DFT results

| crystal | system | method | remark | solute segregation energy to the lowest-energy site from a substitutional site in bulk Rh (negative if bound) [eV] |
|---|---|---|---|---|
| S at the Σ9 symmetric tilt grain boundary with [1-10] tilt axis and (221) habit plane in fcc Rh | one impurity atom per 0.87 nm² | DFT (r2SCAN) | this method missed its lab check | -1.64 |